DFT results

With r2SCAN + SOC, we obtain for Ba2GeSe4 in P2_1/m an undoped electrical conductivity over relaxation time at 900 K of 9.3e-05 ×10¹⁸ per Ω m s. With HSE06 + SOC, we obtain for SrBiO3 in P21/c an undoped electrical conductivity over relaxation time at 600 K of 0.00032 ×10¹⁸ per Ω m s and an undoped electrical conductivity over relaxation time at 900 K of 0.017 ×10¹⁸ per Ω m s. Calculations on Sn5CaTe6 in C2/m with HSE06 + SOC yield an undoped electrical conductivity normalised by relaxation time τ (third principal axis, 300 K) of 1.7e-05 ×10¹⁸ per Ω m s, an undoped electrical conductivity normalised by relaxation time τ (third principal axis, 600 K) of 0.014 ×10¹⁸ per Ω m s and an undoped electrical conductivity normalised by relaxation time τ (third principal axis, 900 K) of 0.23 ×10¹⁸ per Ω m s. With r2SCAN + SOC, we obtain for TiAg2BaS4 in I222 (remark: The undoped crystal's own electrons and holes change the coefficient by 10 μV/K or more up to 10¹⁸ per cm³ at 600 K and up to 10¹⁹ at 900 K, and the second set's often at heavier doping and lower temperature too. Those values hang on the gap, and on giving electrons and holes the same relaxation time. r2SCAN usually makes a gap too narrow. HSE06 gives these bands a gap of 1.25 eV) an intrinsic a-axis conductivity per unit relaxation time (σa/τ) at T = 300 K of 1.3e-05 ×10¹⁸ per Ω m s, an intrinsic a-axis conductivity per unit relaxation time (σa/τ) at T = 600 K of 0.012 ×10¹⁸ per Ω m s, an intrinsic a-axis conductivity per unit relaxation time (σa/τ) at T = 900 K of 0.17 ×10¹⁸ per Ω m s, an undoped electrical conductivity over relaxation time along the b axis at 300 K of 1.2e-05 ×10¹⁸ per Ω m s, an undoped electrical conductivity over relaxation time along the b axis at 600 K of 0.011 ×10¹⁸ per Ω m s and an undoped electrical conductivity over relaxation time along the b axis at 900 K of 0.14 ×10¹⁸ per Ω m s. With HSE06 + SOC, we obtain for Sn2Mg3Ba in C2/m an undoped electrical conductivity over relaxation time at 300 K of 70 ×10¹⁸ per Ω m s, an undoped electrical conductivity over relaxation time at 600 K of 73 ×10¹⁸ per Ω m s and an undoped electrical conductivity over relaxation time at 900 K of 77 ×10¹⁸ per Ω m s. With r2SCAN + SOC, we obtain for BaLiAs in P-6m2 (remark: The undoped crystal's own electrons and holes change the coefficient by 10 μV/K or more up to 10¹⁸ per cm³ at 900 K, and the second set's often at heavier doping and lower temperature too. Those values hang on the gap, and on giving electrons and holes the same relaxation time. r2SCAN usually makes a gap too narrow. HSE06 gives these bands a gap of 1.20 eV) an intrinsic a-axis conductivity per unit relaxation time (σa/τ) at T = 600 K of 0.00013 ×10¹⁸ per Ω m s, an intrinsic a-axis conductivity per unit relaxation time (σa/τ) at T = 900 K of 0.0077 ×10¹⁸ per Ω m s, a σc/τ (undoped, 600 K) of 0.00077 ×10¹⁸ per Ω m s and a σc/τ (undoped, 900 K) of 0.032 ×10¹⁸ per Ω m s. Calculations on Bi2Sr4O in I4mm with HSE06 + SOC yield an intrinsic a-axis conductivity per unit relaxation time (σa/τ) at T = 600 K of 0.00072 ×10¹⁸ per Ω m s, an intrinsic a-axis conductivity per unit relaxation time (σa/τ) at T = 900 K of 0.023 ×10¹⁸ per Ω m s, a σc/τ (undoped, 600 K) of 0.00017 ×10¹⁸ per Ω m s and a σc/τ (undoped, 900 K) of 0.0063 ×10¹⁸ per Ω m s. Calculations on MgBi2S4 in C2/m with r2SCAN + SOC yield an undoped electrical conductivity over relaxation time along the best-conducting direction at 900 K of 0.0024 ×10¹⁸ per Ω m s, a second-largest principal value of intrinsic σ/τ at 900 K of 0.00074 ×10¹⁸ per Ω m s and an undoped electrical conductivity normalised by relaxation time τ (third principal axis, 900 K) of 0.00052 ×10¹⁸ per Ω m s. With r2SCAN + SOC, we obtain for PdTiGe in Pnma (remark: The undoped crystal's own electrons and holes change the coefficient by 10 μV/K or more up to 10²⁰ per cm³ at 300 K, up to 10²¹ at 600 K and up to 10²¹ at 900 K, and the second set's often at heavier doping and lower temperature too. Those values hang on the overlap, and on giving electrons and holes the same relaxation time. HSE06 gives these bands no gap) an intrinsic a-axis conductivity per unit relaxation time (σa/τ) at T = 300 K of 10 ×10¹⁸ per Ω m s, an intrinsic a-axis conductivity per unit relaxation time (σa/τ) at T = 600 K of 17 ×10¹⁸ per Ω m s, an intrinsic a-axis conductivity per unit relaxation time (σa/τ) at T = 900 K of 24 ×10¹⁸ per Ω m s, an undoped electrical conductivity over relaxation time along the b axis at 300 K of 16 ×10¹⁸ per Ω m s, an undoped electrical conductivity over relaxation time along the b axis at 600 K of 25 ×10¹⁸ per Ω m s and an undoped electrical conductivity over relaxation time along the b axis at 900 K of 35 ×10¹⁸ per Ω m s. With r2SCAN + SOC, we obtain for 2H-molybdenum(IV) selenide (remark: The undoped crystal's own electrons and holes change the coefficient by 10 μV/K or more up to 10¹⁸ per cm³ at 900 K, and the second set's often at heavier doping and lower temperature too. Those values hang on the gap, and on giving electrons and holes the same relaxation time. r2SCAN usually makes a gap too narrow. HSE06 gives these bands a gap of 1.37 eV) an undoped electrical conductivity over relaxation time at 600 K of 0.00060 ×10¹⁸ per Ω m s and an undoped electrical conductivity over relaxation time at 900 K of 0.028 ×10¹⁸ per Ω m s. With HSE06 + SOC, we obtain for Ag2MgSnTe4 in I-4 an undoped electrical conductivity over relaxation time at 600 K of 0.00050 ×10¹⁸ per Ω m s and an undoped electrical conductivity over relaxation time at 900 K of 0.019 ×10¹⁸ per Ω m s. With r2SCAN + SOC, we obtain for In5AgSe4S4 in P-42m (remark: The undoped crystal's own electrons and holes change the coefficient by 10 μV/K or more up to 10¹⁸ per cm³ at 600 K and up to 10¹⁹ at 900 K, and the second set's often at heavier doping and lower temperature too. Those values, of which some even have their sign reversed, hang on the gap, and on giving electrons and holes the same relaxation time. r2SCAN usually makes a gap too narrow. HSE06 gives these bands a gap of 1.21 eV) an intrinsic a-axis conductivity per unit relaxation time (σa/τ) at T = 600 K of 0.014 ×10¹⁸ per Ω m s, an intrinsic a-axis conductivity per unit relaxation time (σa/τ) at T = 900 K of 0.20 ×10¹⁸ per Ω m s, a σc/τ (undoped, 600 K) of 0.011 ×10¹⁸ per Ω m s and a σc/τ (undoped, 900 K) of 0.15 ×10¹⁸ per Ω m s.